compound	space group	system	measured	functional	remark	theoretical band gap [eV]
InP (110)	-	14.5-Å-thick slab	bulk InP (cubic (-43m), F-43m): band gap 1.35 eV	HSE06	-	1.73
RbCuH2	Fd-3m	-	-	HSE06	-	3.61
Cd2ZnTe3	Cc	(010) surface, 6.7 Å film	-	HSE06	-	2.36
NbW$_2$MoS$_8$	Pm	freestanding sheet, 2-layer	-	HSE06+D3(BJ)	-	0.00
Al$_2$InGaTeSeS$_2$	Pm	-	-	DD-RSH-CAM	-	2.44
NbSe5	Cmcm	sheet, 3 layers	-	HISS	-	0.00
In$_4$BiSb$_3$	P$\bar{4}$3m	-	-	HSE06	-	0.00
IrRhIn$_2$ (110)	Fm$\bar{3}$m	4.5-Å-thick slab	-	HISS+SOC	-	0.00
Mg$_2$Pt$_4$Pd$_2$B (101)	I4/mmm	13.9-Å-thick slab	-	HSE06	-	0.00
V$_4$Rh (010)	C2/m	4.1-Å-thick slab	-	HSE06	-	0.00
PbNb2V2O11	R-3m	-	-	PBEsol	-	2.20
VCr2Mn	I4/mmm	(100) surface, 10.0 Å film	-	PBEsol	-	0.00
LaRhSi$_2$ (001)	Cmcm	4.2-Å-thick slab	bulk LaRhSi2 (oC16 (CeNiSi2 type), Cmcm): band gap 0 eV (a metal, no gap)	HSE12s+SOC	-	0.00
Sc$_2$Sb (101)	P4/nmm	3.7-Å-thick slab	-	HISS+SOC	-	0.00
Mn2Fe3Co2	C2/m	(110) surface, 7.6 Å film	-	HSE06	-	0.00
SrO (10$\bar{1}$1)	P6$_3$/mmc	11.9-Å-thick slab	bulk SrO (Fm-3m): band gap 5.8 eV	PBEsol	-	1.83
La$_2$Si$_2$O$_7$	C2/m	-	-	HISS	-	7.06
IrCo$_2$Al$_4$ (0001)	R$\bar{3}$m	12.9-Å-thick slab	-	r²SCAN+rVV10	-	0.00
Ti$_5$MnRh$_4$	P4/mmm	-	-	HSE06	-	0.00
HfAuCuIn	F-43m	(110) surface, 6.9 Å film	-	PBEsol	-	0.00
RhCo2Al3	P4/mmm	(110) surface, 8.2 Å film	-	PBEsol	-	0.00
SrNiAs$_2$ (100)	Cmcm	8.7-Å-thick slab	-	HSE06	-	0.00
K$_2$CaBr$_4$ (100)	C2/m	18.3-Å-thick slab	-	N12-SX	-	5.21
Ir$_2$Pt (0001)	P$\bar{3}$m1	20.0-Å-thick slab	-	HSE06	-	0.00
In2AlBSb4	Cm	(010) surface, 4.3 Å film	-	r2SCAN	-	1.32
KLiTlSb	R3m	(11-20) surface, 9.4 Å film	-	HSE06	-	0.87
Sc5RuPd4	P4/mmm	-	-	r2SCAN	-	0.00
Cd$_2$HgS$_3$ (100)	Cmc2$_1$	18.6-Å-thick slab	-	HSE06	-	1.94
Cu$_2$ZrF$_8$ (101)	I422	14.1-Å-thick slab	-	HSE06	doubtful: two programs disagree under PBEsol	4.81
Pd$_8$CuGe$_2$ (001)	Immm	11.5-Å-thick slab	-	HSE06	-	0.00
AuCoO$_2$ (11$\bar{2}$0)	R$\bar{3}$m	12.9-Å-thick slab	-	HISS	-	1.07
Fe$_4$NiGa$_2$	C2/m	-	-	PBEsol	-	0.00